Computed values

With transition-state theory on r2SCAN+rVV10, we obtain for the reaction SiH2Cl2(g) → SiH2Cl* + Cl* (dissociative adsorption) at the two atoms of the upper terrace's last dimer (bare Si and bare Si) on otherwise H-passivated Si(001)-2×1 surface with rebonded SB steps (4.73 nm² cell) (remark: this method missed its lab check on barriers) a base-10 logarithm of the per-site rate (s⁻¹, per free site) of barrier crossing from the gas at 1 Torr and 400 °C of 2.1, a base-10 logarithm of the per-site rate (s⁻¹, per free site) of barrier crossing from the gas at 1 Torr and 600 °C of 2.0, a base-10 logarithm of the per-site rate (s⁻¹, per free site) of barrier crossing from the gas at 1 Torr and 800 °C of 1.9, a base-10 logarithm of the per-site rate (s⁻¹, per free site) of barrier crossing from the gas at 1 Torr and 1000 °C of 1.9, a base-10 logarithm of the rate constant (s⁻¹) at 400 °C, with the adsorbed state as the initial state of 10.9 and a base-10 logarithm of the rate constant (s⁻¹) at 600 °C, with the adsorbed state as the initial state of 11.1.

Calculations on the reaction O-H* + HfI4 → O-HfI3* + HI (first ligand exchange) on OH-terminated α-cristobalite SiO$_2$(101), 4.9 single SiOH/nm² (1.63 nm² cell) with transition-state theory on ωB97M-V//r2SCAN+rVV10 (remark: r2SCAN+rVV10 missed its lab check on barriers; a lower path may exist; the products lie above the transition state) yield a base-10 logarithm of the per-site rate (s⁻¹, per free site) of barrier crossing from the gas at 1 Torr and 400 °C of 4.1, a base-10 logarithm of the rate constant (s⁻¹) at 100 °C, with the adsorbed state as the initial state of 7.0, a base-10 logarithm of the rate constant (s⁻¹) at 200 °C, with the adsorbed state as the initial state of 8.0, a base-10 logarithm of the rate constant (s⁻¹) at 300 °C, with the adsorbed state as the initial state of 8.7 and a base-10 logarithm of the rate constant (s⁻¹) at 400 °C, with the adsorbed state as the initial state of 9.2.

Calculations on the etch step (*Ge)2(*SiCl)GeCl + HCl(g) → (*Ge)2GeCl2 + *SiHCl (HCl breaking the Ge-Si dimer bond) on Cl/Si$_{0.5}$Ge$_{0.5}$(100)-(2×1) at a coverage of one Cl on each dimer atom (at the Ge that starts bonded to Cl at 2.16, Ge at 2.44, Ge at 2.45 and Si at 2.47 Å, whose 2.47 Å bond breaks, 1.22 nm² cell) with transition-state theory on HSE06-D3(BJ)//r2SCAN+rVV10 (remark: r2SCAN+rVV10 missed its lab check on barriers; one random arrangement of the alloy) yield a log10 reaction rate (s⁻¹ per free site, from gas, 1 Torr, 25 °C) of -24.3, a log10 reaction rate (s⁻¹ per free site, from gas, 1 Torr, 250 °C) of -12.7, a log10 reaction rate (s⁻¹ per free site, from gas, 1 Torr, 600 °C) of -6.4, a log10 of the forward rate constant (s⁻¹) at 25 °C, starting from the adsorbed reactant of -18.0 and a log10 of the forward rate constant (s⁻¹) at 250 °C, starting from the adsorbed reactant of -5.4.